Calculations on an O atom (bonded to 1 In and 3 Zn; 3.00 Å from the defect) at interstitial H (charge -1; as H on metal; nearest metals Ga at 1.6 Å, Zn at 2.3 Å, Zn at 2.5 Å, In at 3.1 Å and Ga at 3.1 Å) in amorphous InGaZnO4 (cooled at 270 K/ps) with r²SCAN (remark: such values missed their lab check; a learned potential made the glass; usually not the lowest form at this charge) yield a ¹⁷O quadrupole coupling constant (C_Q) of 2.33 MHz and an electric field gradient asymmetry parameter of 0.71.